substitutional F_O at the 180° domain boundary on (100) in tetragonal PbTiO$_{3}$, a, b lattice-matched to SrTiO$_{3}$, defect charge +1 e, position (0.5, 0.5, 0) in fractions of the non-polar parent unit cell, 1 defect/65 Å² of domain wall, wall constrained to stay flat while moving by r²SCAN on r²SCAN+rVV10 geometries (remark: not checked against measurements; uncorrected for its images' field, which can attract the wall) => barrier for the wall to step through the defect (easier direction) 0.167 eV, barrier for the wall to step through the defect (harder direction) 0.168 eV, highest overall climb for the wall to pass the defect (easier direction) 0.494 eV, highest overall climb for the wall to pass the defect (harder direction) 0.495 eV
yttrium replacing hafnium paired with a vacancy of oxygen at the 180-degree domain wall on (010) in polar orthorhombic (Pca21) HfO$_{2}$, with the tetragonal pattern reversed and the polar layers in register, which is locally Pbca, charge +1, defect at (0, 0, 0) and (0.25, -0.25, 0.25) of the non-polar parent's cell, 3-fold O site, one defect per 53 Å² of wall, wall moving with oxygen staying in its cation tetrahedron by PBEsol on r²SCAN+rVV10 geometries (remark: not checked against measurements; a lower path may be missing; uncorrected for its images' field, which can attract the wall) => barrier for the wall to step through the defect (easier direction) 0.482 eV, barrier for the wall to step through the defect (harder direction) 0.483 eV, highest overall climb for the wall to pass the defect (easier direction) 1.989 eV, highest overall climb for the wall to pass the defect (harder direction) 2.178 eV
zirconium substituted on the hafnium site at the 180° domain wall on (010) in ferroelectric Pca2_1 HfO$_{2}$, tetragonal order parameter of opposite sign on the two sides, polar layers in registry, local Pbca stacking, charge q = 0, defect at (0, 0, 0) referred to the nonpolar parent cell, 53 Å² of wall per defect, wall moves by O shifting across the cation plane by HSE06 on r²SCAN+rVV10 geometries (remark: not checked against measurements) => barrier for the wall to step through the defect (easier direction) 0.930 eV, barrier for the wall to step through the defect (harder direction) 0.933 eV, highest overall climb for the wall to pass the defect (easier direction) 0.934 eV, highest overall climb for the wall to pass the defect (harder direction) 0.935 eV, barrier for the same area of wall without the defect 0.930 eV
substitutional Bi_Pb at the 180° domain boundary on (100) in tetragonal PbTiO$_{3}$, a, b lattice-matched to SrTiO$_{3}$, defect charge +1 e, position (0, 0, 0) in fractions of the non-polar parent unit cell, 1 defect/65 Å² of domain wall, wall constrained to stay flat while moving by PBEsol on r²SCAN+rVV10 geometries (remark: not checked against measurements; uncorrected for its images' field, which can attract the wall) => barrier for the wall to step through the defect (easier direction) 0.204 eV, barrier for the wall to step through the defect (harder direction) 0.454 eV